We ran r²SCAN ΔSCF on r²SCAN+rVV10 geometries on a Ge atom (in Cl3Ge; bonded to 3 Cl, and to O of the surface) of reacted GeCl4 (split into Cl3Ge (on Al and O) and Cl (on Al)) on clean α-Al<sub>2</sub>O<sub>3</sub>(0001) surface (at a coverage of 0.73/nm²) (remark: not checked against measurements; a 3p hole stands in for the 3d one; other products may be lower) and found that its initial-state part of the Ge 3d5/2 shift (relative to Ge bonded to 4 Cl in gaseous GeCl4) is -0.26 eV. We ran r2SCAN on a Si dangling bond (backed by two N and one O) near the interface of Si4O5N2 on Si(001) (1.9 Å into the amorphous Si4O5N2 from interface 1, total charge 0, reaction: Si-H + NH3 → Si-NH2 + H2) (remark: one path at one site in one model; a route with other bond changes is lower; an end point may not be fully relaxed; more than one step, with one saddle converged; not checked against measurements) and found that its reverse barrier is 2.55 eV. When the reaction Ni(CH2CHCH2)(Cp)* → Ni(cyclo[CCHCHCHCH])(CH2CHCH2)* + H* on Al/Ni-terminated NiAl(110) precovered with 3.2 I per nm² (0.94 nm² surface supercell) is calculated with rev-vdW-DF2 (remark: this method missed its lab check on clean surfaces' barriers), the activation barrier from the adsorbed reactant is 0.91 eV, the energy of the transition state relative to the gas-phase reactant is 0.22 eV and the energy of the transition state less that on the clean surface, both relative to the gas is 0.04 eV. When the breaking of the Si–Cl bond in SiCl(OH)<sub>2</sub>-Cl by aqueous HF<sub>2</sub>⁻ (microsolvated by 3 extra waters, 1 mol/L etchant, associative route) is calculated with PBE0-D3(BJ)/SMD//B3LYP-D4 (remark: this method missed its lab check; the change with temperature is unreliable), the log10 of the Eyring rate per bond in s⁻¹ (80 °C, 1 mol/L of etchant) is 5.9. When the second intermediate in the aqueous cleavage of the Si-N bond of Si(CH3)2(NH2)-NHSiH3 (a cluster model of SiCN) by acid hydrolysis with H3O⁺ (3 further explicit waters, etchant at 1 mol/L, associative path; at this point: adduct) is calculated with ωB97M-V/SMD//B3LYP-D4, the Si-N Wiberg bond order (bond to the leaving group) is 0.38, the intrinsic atomic orbital charge on the central Si is 1.60 e, the intrinsic atomic orbital charge on the leaving N is -0.93 e and the Si-O Wiberg bond order (new bond) is 0.73. We ran PBEsol on the lithium interstitial in B4 zinc oxide (in the q = +1 charge state) and found that its distance from Li to O (the 4th to 6th nearest O) is 2.59 Å and its stretching force constant between Li and O (the 4th to 6th nearest O) is -0.8 eV/Å². We ran HSE06 on the fluorine-vacancy pair (F<sub>O</sub>–V<sub>O</sub>) in monoclinic hafnium oxide (space group No. 14) (charge -2, spin 1/2, on the O site with 4 Hf at a mean 2.20 Å and the O site with 3 Hf at a mean 2.08 Å, about C1 symmetry, nucleus: Hf with 6 O at 2.06 to 2.27 Å, 3.3 Å from the atom with the most spin) (remark: hardly checked against measurements for such a metal; the orbital term is left out, and may be large; the isotropic part lacks core polarization) and found that its isotropic ¹⁷⁷Hf hyperfine coupling a is -19.5 MHz and its axial ¹⁷⁷Hf hyperfine coupling b (A∥ = a + 2b) is -2.98 MHz. When a surface N atom (bonded to 3 Ga, and to Hf of the adsorbate; 0.1 Å above the adsorbate-free surface's top heavy atom; one of 2 alike) beside the adsorbed product of the step HfCl4 → HfCl3* + Cl* on GaN(10-10) (clean surface) (at a coverage of 1.01/nm²) is calculated with r²SCAN on r²SCAN+rVV10 geometries (remark: the product may have lower forms), the Bader charge of N (ground state) is -1.61 e, the Bader charge of N (with the core hole, counting its charge) is -1.35 e and the range of the initial-state N 1s shifts over the like atoms (highest less lowest) is 0.35 eV. We ran PBEsol on the band of the Si-N stretch of NH2 bonded to Si (mixed with the motion of the slab's own bonds; 2 modes per cell) at the reacting site before the step N-H* + SiMe3(NMe2) → N-SiMe2(NMe2)* + CH4 on β-Si<sub>3</sub>N<sub>4</sub>(0001) with surface densities of 6.0 nm⁻² for NH<sub>2</sub> and 6.0 nm⁻² for NH (1.5 nm² supercell) (remark: not checked against measurements) and found that its infrared intensity (per cell, field normal to the surface) is 34 km/mol. When a free pair of neutral niobium and lutetium atoms (lowest electronic state found, relative to the separated-atom limit) is calculated with scalar-relativistic Hartree-Fock (remark: not checked against measurements), the interaction energy (1.4 Å apart) is 37.90 eV, the interaction energy (1.5 Å apart) is 24.84 eV, the interaction energy (1.6 Å apart) is 16.38 eV, the interaction energy (1.8 Å apart) is 7.439 eV, the interaction energy (2 Å apart) is 3.300 eV and the interaction energy (2.2 Å apart) is 1.042 eV. We ran LAK + Landauer transport on an Ta-terminated rock-salt TaN(111) barrier layer of 3 atomic planes between fcc Cu(111) leads (layers named in order from the bottom, domain matching 13:9:13 in surface cells, strain within 1.5%, close-packed rows offset in azimuth by 14° then 14° relative to the preceding layer, one lead twinned relative to the other) (remark: the same calculation in r2SCAN missed its lab check on sharp joins of pure metals; an idealized interface) and found that its specific resistance is 0.983 fΩ m², its mean electron reflection probability is 52.3 % and its Landauer conductance per area is 0.5317 ×10¹⁵ S/m². We ran LAK on r²SCAN geometries on an O atom (bonded to 2 In and 1 Zn at 1.96 to 2.10 Å) in amorphous In-Ga-Zn oxide (In:Ga:Zn = 2:1:1) (defect-free, quenched sample 2) (remark: such values missed their lab check; a learned potential made the glass) and found that its quadrupole coupling C_Q of ¹⁷O is 2.71 MHz. When TiNi<sub>2</sub>Cu intermetallic (space group No. 59) (r2SCAN cell and atomic positions, with b > c > a) is calculated with HSE06 + Boltzmann transport with a constant mean free path (remark: the same calculation in r2SCAN missed its lab check; so anisotropic that a polycrystal's value can lie far from the mean), the ordinary weak-field Hall coefficient at 295 K (negative if electron-like) (field along a) is 2.09 ×10⁻¹⁰ m³/C, the ordinary weak-field Hall coefficient at 295 K (negative if electron-like) (field along b) is -0.444 ×10⁻¹⁰ m³/C, the ordinary weak-field Hall coefficient at 295 K (negative if electron-like) (field along c) is 1.05 ×10⁻¹⁰ m³/C and the ordinary weak-field Hall coefficient at 295 K (negative if electron-like) (averaged over directions) is 0.899 ×10⁻¹⁰ m³/C. We ran DD-r²SCAN on rhenium on the gallium site in InGaZnO<sub>4</sub> (IGZO) (space group No. 10) (ordered cation arrangement, net magnetization 2 μB (q = +2), 3 μB (q = +1)) (remark: such values missed their lab check) and found that its vertical photoionization energy (electron release from charge +1) is 2.36 eV and its vertical emission energy if radiative (hole capture at charge +1) is 1.73 eV. We ran HSE06 on Er on La's site in hexagonal La2O3 (space group P-3m1) (remark: r2SCAN misplaces the host's 4f levels; the carriers may be the host's own; a charge may not be stable; the host's gap may be too narrow) and found that its transition level above valence band (+2/0) is 0.97 eV and its transition level below conduction band (+2/0) is 4.30 eV. We ran PBEsol ΔSCF on HSE06 geometries on an Al atom (bonded to 3 O at 1.83 to 1.87 Å and 1 Hf at 3.09 Å; 1.5 Å from the defect's centre; 1.1 Å into the amorphous Al2O3 from the interface) at an O vacancy (charge -2; 0.5 Å into the amorphous Al2O3 from the interface) in a stack of bilayer of a-HfO<sub>2</sub> on top of a-Al<sub>2</sub>O<sub>3</sub> (remark: atoms' shifts narrowly missed their lab check; one small model of the interface; the frozen core made Al's shifts 12% off in test molecules) and found that its core-level Al 2p binding-energy shift (relative to the same atom without the defect) is -1.25 eV, its initial-state part of the Al 2p shift (relative to the same atom without the defect) is -0.53 eV and its final-state (screening) part of the Al 2p shift (relative to the same atom without the defect) is -0.72 eV. When Co(acac)3 adsorbed on Al/Co-terminated CoAl(110) (acac: acetylacetonate) is calculated with rev-vdW-DF2 (remark: this method missed its lab check), the adsorption energy (negative if bound) is -2.26 eV and the formation energy (against Co(s), CH4(g), H2O(g) and H2(g)) is 13.71 eV. We ran PBEsol on rescaled r²SCAN geometries on RhAl (space group Pm-3m) (remark: not checked against measurements) and found that its bulk ballistic conductance per area at 300 K (along [100]) is 0.482 ×10¹⁵ S/m². When a free pair of neutral silicon and copper atoms (lowest-lying state found, taken as positive with the positive pole at Cu) is calculated with scalar-relativistic r²SCAN, the dipole moment (1.8 Å apart) is 1.30 D and the dipole moment (2 Å apart) is 1.37 D. We ran r²SCAN-D4/SMD//B3LYP-D4 on hydrolytic cleavage of the zirconium–oxygen bond of the ZrO<sub>2</sub> model compound Zr(OH)<sub>3</sub>-OZr(OH)<sub>3</sub> by H2O in an aqueous medium (pure-water hydrolysis, 3 explicit water molecules added) (remark: this method missed its lab check; the metal has fewer neighbors than in many solids, so may react far more easily than its film; the metal may hold too few waters; ωB97M-V's barriers on metals are below measured ones; forms with a further bridge, which can be much lower, were left out) and found that its Gibbs energy barrier at 25 °C (largest rise from the reactants or any minimum reached first) is 44.9 kJ/mol and its log10 of the Eyring rate per bond in s⁻¹ (25 °C, in pure water) is 4.9. We ran LDA on perovskite SrTiO3 ((001) film at -2% biaxial strain, space group I4cm, pseudocubic axes a ≤ b) (remark: the same calculation in r2SCAN+rVV10 missed its lab check; the cell is polar, so this may be a frozen ferroelectric's response; r2SCAN+rVV10 missed a lab check of how strain shifts anatase's soft mode; omits the quantum motion that keeps real SrTiO3 non-polar) and found that its soft-mode frequency along a is 151 cm-1, its soft-mode frequency along b is 151 cm-1, its soft-mode frequency along c is 149 cm-1, its soft-mode share of the ionic permittivity along a is 0.30, its soft-mode share of the ionic permittivity along b is 0.30 and its soft-mode share of the ionic permittivity along c is 0.75. We ran r²SCAN+rVV10 on the tetragonal polymorph of ZrO<sub>2</sub> (P42/nmc) with silicon replacing 6.25% of the host cations (epitaxially strained to the (111) plane of the polar phase at -1% biaxial strain, in its own lowest-energy orientation, single Zr<sub>30</sub>Si<sub>2</sub>O<sub>64</sub> SQS) and found that its mean Bader charge of Si is 3.31 e, its mean Bader charge of Zr is 2.69 e and its mean Bader charge of O is -1.37 e. When beryllium-doped ZrO<sub>2</sub> in the polar Pca2_1 phase, Be on 3.12% of cation sites with compensating V_O on 1.56% of O sites ((111)-oriented film at 0% biaxial strain, single Zr<sub>31</sub>BeO<sub>63</sub> special quasirandom structure) is calculated with r2SCAN (remark: not checked against measurements), the mean static permittivity (at fixed strain) is 26.8, the static permittivity normal to the film (at fixed strain) is 29.5, the mean optical permittivity is 4.94, the static permittivity along the long axis a (at fixed strain) is 21.9, the static permittivity along b (at fixed strain) is 28.0 and the static permittivity along the polar axis c (at fixed strain) is 30.6. We ran ωB97M-V//ωB97X-D3(BJ) on the gas-phase dissociative electron attachment e⁻ + TMCTS → C4H15O4Si4 (SMILES C[Si]1O[SiH](C)O[SiH](C)O[SiH](C)O1) + H⁻ (parent molecule: 2,4,6,8-tetramethylcyclotetrasiloxane) (remark: not checked against measurements) and found that its thermochemical threshold energy at 0 K is 3.33 eV. We ran r2SCAN on the phosphorus-fluorine pair (P<sub>Si</sub>–F<sub>i</sub>) in zinc-blende SiGe (space group No. 216) (atomically ordered alloy, global-minimum geometry for each charge state q) (remark: not checked against measurements) and found that its relaxation volume (charge 0) is 5.0 Å³, its slope of the formation energy with tensile biaxial strain in the (001) plane (charge 0, minimum over orientations) is -35 meV/%, its slope of the formation energy with tensile biaxial strain in the (001) plane (charge 0, maximum over orientations) is -33 meV/%, its slope of the formation energy with tensile strain under uniaxial stress along [110] (charge 0, minimum over orientations) is -28 meV/% and its slope of the formation energy with tensile strain under uniaxial stress along [110] (charge 0, maximum over orientations) is -5 meV/%. When Mo (space group Im-3m) (under a constant hydrostatic pressure of 4 GPa, in shear on (112) along [-1-11], other stresses relaxed, stress and strain counted from the hydrostatic state) is calculated with r2SCAN, the true shear stress (at 19.2% shear strain) is 16.9 GPa and the true shear stress (at 21% shear strain) is 16.2 GPa. When amorphous indium gallium zinc oxide (In:Ga:Zn = 5:1:6 in atomic ratio) with interstitial oxygen (at a site where it rests at charge 0 as a peroxide ion, with O bonded to Zn at 2.00 Å, In at 2.18 Å, and O bonded to Zn at 2.05 Å, In at 2.20 Å, In at 2.34 Å) is calculated with r2SCAN (remark: a learned potential made the glass; not checked against measurements, and a related check on crystals missed; a single hole may be bound too weakly; one site in one model; includes a lasting rearrangement of the glass), the effective correlation energy U is -0.33 eV. We ran rev-vdW-DF2//r²SCAN+rVV10 on isopropoxodimethylaluminium adsorbed on a full inhibitor layer of (dimethylamino)trimethylsilane (bound by SiMe3(NMe2) + H* → SiC3H9* + C2H7N; 2.8 per nm²), less one molecule per cell, on amorphous SiO<sub>2</sub> surface with an OH density of 4.1 nm⁻² (1.45 nm² surface unit cell) (remark: not checked against measurements; one patch of a glass that a learned potential made; the slab has a lower form) and found that its molecular adsorption energy (negative if bound) is -0.90 eV. When a substrate-free Hf<sub>0.5</sub>Zr<sub>0.5</sub>O<sub>2</sub> film 6 cation layers thick, cut parallel to the (001) plane of the non-polar Pbcn crystal (indexed with a = 5.0 Å, b = 5.7 Å, c = 5.2 Å, alternating Hf/Zr layers, coverage of 1 H<sub>2</sub>O per 28 Å² surface cell on each side) is calculated with HSE06 on r²SCAN+rVV10 geometries (remark: the same calculation in r2SCAN+rVV10 missed its lab check), the surface energy (mean of both faces, relative to the crystal and free H2O at 0 K) is 0.66 J/m2 and the energy change from the bare film (per H2O taken up, negative if favorable) is -1.623 eV. We ran LAK + Boltzmann transport with a constant mean free path on Ni<sub>2</sub>Ga intermetallic (space group No. 194) (after r2SCAN structural relaxation) (remark: the same calculation in r2SCAN missed its lab check; the lattice has imaginary phonons at 295 K in one or more functionals; a component's sign depends on the scattering that is assumed; so anisotropic that a polycrystal's value can lie far from the mean) and found that its ordinary weak-field Hall coefficient at 295 K (negative if electron-like) (field along a) is 0.065 ×10⁻¹⁰ m³/C, its ordinary weak-field Hall coefficient at 295 K (negative if electron-like) (field along c) is 0.862 ×10⁻¹⁰ m³/C and its ordinary weak-field Hall coefficient at 295 K (negative if electron-like) (averaged over directions) is 0.331 ×10⁻¹⁰ m³/C. When a free pair of neutral helium and lanthanum atoms (projectile: He, target: La at rest, energy: lab frame, scattering: classical, potential: repulsive part, state: lowest found) is calculated with scalar-relativistic r²SCAN (remark: not checked against measurements), the nuclear stopping cross section (at 103 eV) is 11.0 eV Å², the nuclear stopping cross section (at 309 eV) is 16.6 eV Å², the nuclear stopping cross section (at 1029 eV) is 22.0 eV Å² and the nuclear stopping cross section (at 3086 eV) is 24.9 eV Å². When the reaction Rh(Me-amd)(CO)2* → Rh(CH3NC(CH2)NCH3)(CO)2* + H* on Si-terminated MnP-type RhSi(011) (axes b < a < c) (Me-amd: N,N'-dimethylacetamidinate) is calculated with rev-vdW-DF2 (remark: this method puts whole depositions too far uphill), the reaction energy (each species adsorbed separately) is 0.15 eV.